Simulation summary

Within r2SCAN+U, Cr<sub>2</sub>RaO<sub>6</sub> in Cmcm is found to have a calculated band gap of 2.00 eV.

Within HSE06 hybrid DFT, Bi2In4O9 in Pbam is found to have a calculated band gap of 3.63 eV.